DFT results

| Compound | Space group | Method | Remark | Result | lab value |
|---|---|---|---|---|---|
| CsRaSn4 | F-43m | r2SCAN | - | share of sunlight that a flat surface absorbs 27 %; plasmonic quality −ε1/ε2 at 555 nm 1.00; reflectance at 555 nm 63 %; transmittance of daylight through a film 10 nm thick 47 %; contrast of the reflectance between polarisations at 555 nm 0 points; ratio of the second-greatest to the greatest of the three principal plasma energies 1 | - |
| AuInSnTe4 | I-4 | r²SCAN+rVV10 | - | density 6.56 g/cm³; cohesive energy 3.07 eV/atom | - |
| chalcopyrite silver aluminum telluride | - | r²SCAN+rVV10 | - | density 5.35 g/cm³; energy above competing phases -32 meV/atom; cohesive energy 3.38 eV/atom | - |
| Mg2P2Se6 | R-3 | r2SCAN | or more | electron mass in the heaviest direction 50 mₑ; hole mass in the heaviest direction 50 mₑ | - |
| BaCdSb2 | Imm2 | HSE06+D3 | - | calculated least direct gap 0.58 eV; density 6.82 g/cm³; energy above competing phases -31 meV/atom | BaCdSb2 (SrZnBi2 type, I4/mmm): density 6.56 g/cm³ (single crystal, X-ray density, X-ray diffraction) |
| ScCoH3 | Pm-3m | r2SCAN | - | volume 7.4 Å³ per atom | - |
| Mn3Br8 | C2/m | r²SCAN+rVV10 | the magnetic order is undecided | magnetic moment 0.30 μB per atom | - |
| CaGa2N2 | R-3m | HSE06 | - | formation energy -0.63 eV per atom | - |